Formula	Case	Method	Remark	net number of Sc atoms deposited per unit area per cycle at 200 °C [atoms/nm²]	net number of Sc atoms deposited per unit area per cycle at 300 °C [atoms/nm²]
thermal ALD of ScSi on Sc/Si-terminated ScSi(010) (axes c < a < b) from Sc(N(CH3)2)3, then Si3H8	doses: 10 Pa for 2 s then 100 Pa for 10 s, with 5 s purges	a mean-field microkinetic model on RPBE//rev-vdW-DF2 (worse than guessing on published processes)	this model missed its lab check; the model has no silicide that is richer in Si; growth from the precursor alone may be false; the model has no sink for the precursor's carbon, so any that stays limits growth; saturation is unsure, as dense layers rebuild the surface; no growth of ScSi, with solid C favoured; that may be false, as this functional puts deposition too far uphill	0.00	0.00